Computed values

According to DFT-HSE06, a (001) slab of SrGeN₂ (space group P2₁/c, No. 14) (thickness t = 13.1 Å) has a surface energy of 1.24 J/m2.
According to PET-MAD-S 1.6 (machine-learned potential), a (110) slab of Pt₂Pd₃Cu (space group P4/mmm, No. 123) (thickness t = 7.8 Å) has a surface energy of 1.85 J/m2.
According to DFT-HSE06, a (110) slab of Nb₈Pt (space group I4/mmm, No. 139) (thickness t = 13.7 Å) (remark: doubtful: it includes the strain energy of another functional's geometry) has a surface energy of 2.76 J/m2.
According to DFT-PBEsol, a (100) slab of W₅Mo (space group C2/m, No. 12) (thickness t = 18.9 Å) (remark: doubtful: this method may have relaxed the cell to another structure than the given one) has a surface energy of 4.35 J/m2.
At the DFT-PBEsol level, the (100) surface of Cd3Zn2S2Te3 (space group Imm2) (4.3 Å film) shows a surface energy of 0.27 J/m2.
According to DFT-r2SCAN, a (110) slab of Tl₂Pb₂Se₃ (space group C2/m, No. 12) (thickness t = 12.4 Å) has a surface energy of 0.26 J/m2.
According to DFT-PBEsol, a (110) slab of VRuGa (space group I4mm, No. 107) (thickness t = 10.6 Å) has a surface energy of 1.93 J/m2.
According to DFT-r2SCAN, the (11-20) surface of MgAgCl3 (space group R-3) (9.7 Å film) has a surface energy of 0.26 J/m2.
According to SevenNet-0 (machine-learned potential), a (010) slab of Ca₃Pt₄Si₂ (space group C2/m, No. 12) (thickness t = 6.4 Å) has a surface energy of 0.99 J/m2.
At the DFT-PBEsol level, the (110) surface of MnRh2Ga (space group Fm-3m) (8.4 Å film) shows a surface energy of 2.14 J/m2.
According to DFT-PBEsol, a (100) slab of RbAuS₂ (space group Cmcm, No. 63) (thickness t = 5.7 Å) has a surface energy of 0.16 J/m2.
According to DFT-r2SCAN, the (10-10) surface of TiRuP (space group P-62m) (21.5 Å film) has a surface energy of 2.49 J/m2.
At the DFT-PBEsol level, a (110) slab of Ti₅Ru₄Zn (space group P4/mmm, No. 123) (thickness t = 8.6 Å) shows a surface energy of 2.59 J/m2.
At the HSEsol level, a (010) slab of NiCu₄Al₂ (space group Cm, No. 8) (thickness t = 5.4 Å) (remark: doubtful: it includes the strain energy of another functional's geometry) shows a surface energy of 1.77 J/m2.
According to DFT-r2SCAN, a (001) slab of alpha-Gd₂S₃ (thickness t = 7.5 Å) (remark: doubtful: it includes the strain energy of another functional's geometry) has a surface energy of 0.79 J/m2.
At the DFT-PBEsol level, a (100) slab of stannite Cu₂CdGeSe₄ (thickness t = 8.6 Å) shows a surface energy of 0.71 J/m2.
According to DFT-r2SCAN, a (110) slab of Fe₃CoNi (space group P4mm, No. 99) (thickness t = 5.2 Å) (remark: doubtful: it includes the strain energy of another functional's geometry) has a surface energy of 2.36 J/m2.
At the MEAM (force field) level, a (100) slab of NiCu₅ (space group C2/m, No. 12) (thickness t = 15.0 Å) shows a surface energy of 1.44 J/m2.
According to DFT (LDA), a (112̄0) slab of 4H-Ag (thickness t = 7.2 Å) (remark: doubtful: it includes the strain energy of another functional's geometry) has a surface energy of 1.28 J/m2. Experimentally, Ag (Fm-3m) has a mean surface energy of 1.12 J/m² (polycrystal).
At the SevenNet-l3i5 (machine-learned potential) level, a (100) slab of PtTe₅ (space group P2/m, No. 10) (thickness t = 10.2 Å) shows a surface energy of 0.07 J/m2.
At the PET-OMat-S (machine-learned potential) level, the (010) surface of La3Rh4Ga2 (space group C2/m) (8.4 Å film) shows a surface energy of 1.01 J/m2.
According to MS-PBEl, a (010) slab of TiWB₂ (space group Pmc2₁, No. 26) (thickness t = 9.0 Å) (remark: doubtful: it includes the strain energy of another functional's geometry) has a surface energy of 4.09 J/m2.
At the DFT-r2SCAN level, a (112̄0) slab of RhTeS₂ (space group R3̄m, No. 166) (thickness t = 10.6 Å) shows a surface energy of 0.73 J/m2.
At the DFT-PBEsol level, a (010) slab of TaW (space group P1̄, No. 2) (thickness t = 10.5 Å) shows a surface energy of 3.51 J/m2.